First-principles data

Calculations on yttrium silver sulfide (YAgS₂) (C2/m) with PBEsol yield a compression modulus of 58 GPa.

Calculations on Be3Zn2S5 (R3m) with PET-OMat-S (machine-learned potential) yield a compression modulus of 81 GPa.

Calculations on Hg₄MgZnSeTe₅ (Cm) with PBEsol yield a compression modulus of 43 GPa.

Calculations on AuPdSn intermetallic (Imm2) with MACE-MPA-0 (machine-learned potential) yield a compression modulus of 67 GPa.

Calculations on hafnium zirconium sulfide (HfZr₂S₆) (C2/m) with rVV10 yield a compression modulus of 39 GPa.

With PBEsol, we obtain for lanthanum scandium oxide (LaSc₃O₆) (R3) a compression modulus of 159 GPa.

With PBEsol, we obtain for sodium lanthanum indium bromide (NaLaIn₂Br₆) (R3) a compression modulus of 15 GPa.

With PBEsol, we obtain for hafnium titanium rhodium antimonide (Hf₃TiRh₄Sb₄) (P4̄3m) a compression modulus of 156 GPa.

Calculations on Sr₂CuZn intermetallic (R3m) with rVV10 yield a compression modulus of 23 GPa.

Calculations on cadmium mercury zinc telluride (CdHg₂ZnTe₄) (R3m) with PBEsol yield a compression modulus of 43 GPa.

Calculations on ZrPtS₂Se₂ (P3̄m1) with rVV10 yield a compression modulus of 41 GPa.

With PBEsol, we obtain for barium platinum arsenide (BaPt₂As₂) (I4/mmm) a compression modulus of 100 GPa.

Calculations on lithium titanium selenide (Li₂TiSe₃) (Imm2) with MACE-MPA-0 (machine-learned potential) yield a compression modulus of 23 GPa.

Calculations on AgYPd₂ intermetallic (P4/mmm) with PBEsol yield a compression modulus of 121 GPa.

With HSE06, we obtain for SrPtZn intermetallic (P6₃/mmc) a compression modulus of 60 GPa.

With PET-OMAD-S (machine-learned potential), we obtain for rubidium lithium calcium telluride (RbLiCaTe₂) (I4̄m2) a compression modulus of 14 GPa.